Calculated properties

rhombohedral manganese nickel telluride (MnNiTe2) (R-3m, rhombohedral)
functional: DFT (PBEsol)
near-Fermi-level density of states (DOS, window half-width ≈ 0.2 eV): 0.530 states/eV per atom
mean Fermi velocity ⟨vF⟩: 4.508 10⁵ m/s
spin polarization ratio near the Fermi energy: 14.30 %
largest on-site spin moment: 3.597 μ_B

tetragonal mercury zinc sulfide (Hg4ZnS5) (I-4m2, tetragonal)
functional: PET-MAD-S 1.6 (machine-learned potential)
C44: 25.20 GPa

rhombohedral cobalt nickel silicide (Co3NiSi4) (R3, rhombohedral), (11-20) biaxial strain, ε = -1%
functional: PET-OMAD-S (machine-learned potential)
strain energy per atom: 2.776 meV per atom
average in-plane stress (tensile positive): -4.231 GPa

cubic intermetallic CoCu (Pm-3m, cubic)
functional: DFT (r2SCAN)
remark: doubtful: it includes the strain energy of another functional's geometry
relative total energy (Cmmm phase taken as zero): 156.8 meV per atom

trigonal intermetallic Ni4Ag5Sn3 (P3m1, trigonal), lattice parameters set to Ni4Cu5Sn3 values
functional: DFT (PBEsol)
nearest-neighbor distance averaged over all atoms: 2.495 angstrom
average distance from the Ag site to its first coordination shell: 2.728 angstrom

orthorhombic GeSi2O6 (C222, orthorhombic), (001) biaxial strain, ε = -2.4%
functional: DFT (PBEsol)
length of lattice vector a: 5.020 angstrom
lattice parameter b: 8.828 angstrom
unit cell dimension c: 5.832 angstrom
density: 2.889 g/cm^3
nearest-neighbor distance averaged over all atoms: 1.625 angstrom
shortest Si–X distance (X in the first shell): 1.608 angstrom

Li2NbBiO6 (R3), -3% biaxial strain in the (0001) plane, other dimensions held
functional: DFT (PBEsol)
calculated band-gap energy: 1.6 eV

Ni6CuAl (P4/mmm), +3.6% shear strain between [001] and [110]
functional: DFT (PBEsol)
near-Fermi-level density of states (DOS, window half-width ≈ 0.2 eV): 1.086 states/eV per atom
spin polarization ratio near the Fermi energy: -38.97 %
largest on-site spin moment: 0.415 μ_B
strain energy per atom: 5.616 meV per atom
shear stress: 4.640 GPa